r2SCAN predicts that the H–vacancy complex (H$_\text{i}$–Va$_\text{Hf}$) in m-HfO$_{2}$ (overall spin moment 1 μB when the defect charge is -2, 0 μB when it is -3) (remark: one charge is never the lowest (negative U); the host also self-traps holes; from an extrapolated curve; such barriers missed their lab check, and real ones can be far lower) has a classical capture barrier from the configuration-coordinate curves (hole capture at charge -3) of 0.00 eV and a Marcus capture barrier (hole capture at charge -3) of 0.03 eV.